DFT results

A (001)-oriented surface of cubic Hf4AuS8 in F-43m, no. 216 (10.4 Å thin film) was studied in PBEsol, where its mean distance to the nearest neighbour equals 2.405 Å, its distance between the film's outermost nuclei equals 8.538 Å and its shortest distance between two atoms equals 2.241 Å.

A (110)-oriented surface of tetragonal Sr4Mg3Al in P4/mmm, no. 123 (5.7 Å thin film) was studied in r2SCAN, where its mean distance to the nearest neighbour equals 3.376 Å, its distance between the film's outermost nuclei equals 3.448 Å and its shortest distance between two atoms equals 3.308 Å.

A (100)-oriented surface of tetragonal Sr8Ag in I4/mmm, no. 139 (13.7 Å thin film) was studied in r2SCAN, where its mean distance to the nearest neighbour equals 3.809 Å, its distance between the film's outermost nuclei equals 12.96 Å and its shortest distance between two atoms equals 3.552 Å.

Within r2SCAN, a (111)-oriented surface of cubic Y6Al2N in Fm-3m, no. 225 (16.4 Å thin film) is found to have a mean distance to the nearest neighbour of 2.575 Å, a distance between the film's outermost nuclei of 14.00 Å and a shortest distance between two atoms of 2.336 Å.

A two-dimensional structure of 1T-TiSSe (thickness 1 layer) was studied in r²SCAN+D3(BJ), where its mean distance to the nearest neighbour equals 2.460 Å, its height between the outermost atoms equals 2.932 Å and its lattice constant a equals 3.471 Å.

Within r2SCAN, a (11-20)-oriented surface of rhombohedral Hf2PSe in R3m, no. 160 (5.4 Å thin film) is found to have a mean distance to the nearest neighbour of 2.511 Å, a distance between the film's outermost nuclei of 4.109 Å and a shortest distance between two atoms of 2.428 Å.

A (010) thin film of MoPt5 (~12 Å thick, outermost Pt replaced by Ir) was studied in PBEsol, where its mean distance to the nearest neighbour equals 2.628 Å, its height between the outermost atoms equals 9.466 Å and its distance from a replaced site to the nearest atom of the rest of the film equals 2.543 Å.

A (010)-oriented surface of orthorhombic TaNbMoP3 in Amm2, no. 38 (4.9 Å thin film) was studied in r2SCAN, where its mean distance to the nearest neighbour equals 2.460 Å, its distance between the film's outermost nuclei equals 3.775 Å and its shortest distance between two atoms equals 2.267 Å.

A (10-10)-oriented surface of hexagonal Sr3PdSn3Bi2 in P-62m, no. 189 (21.2 Å thin film) was studied in r2SCAN, where its mean distance to the nearest neighbour equals 3.055 Å, its distance between the film's outermost nuclei equals 19.76 Å and its shortest distance between two atoms equals 2.826 Å.

The (11-20) surface of Zr4AsN2S in P-6m2 (8.4 Å film) was studied in r2SCAN, where its mean distance to the nearest neighbour equals 2.320 Å, its distance between the film's outermost nuclei equals 7.555 Å and its shortest distance between two atoms equals 2.169 Å.

Within HSE06, a (110)-oriented surface of orthorhombic Ag2SnTe3 in Cmc21, no. 36 (6.7 Å thin film) is found to have a mean distance to the nearest neighbour of 2.713 Å, a distance between the film's outermost nuclei of 4.990 Å and a shortest distance between two atoms of 2.668 Å.

A (11-20)-oriented surface of rhombohedral LaNi2Ga in R-3m, no. 166 (12.4 Å thin film) was studied in r2SCAN, where its mean distance to the nearest neighbour equals 2.491 Å, its distance between the film's outermost nuclei equals 10.80 Å and its shortest distance between two atoms equals 2.371 Å.